First-principles data

## MnS6F2 (C2/m)
r2SCAN+rVV10 results
smallest first-neighbour distance of manganese: 2.156 Å
maximum first-shell bond length around manganese: 2.156 Å

## YFeC2 (P4/nmm), on the lattice of LuFeC2
PBEsol results
mean nearest-neighbour distance: 1.809 Å
average of the 5 shortest interatomic distances from the Y site: 2.398 Å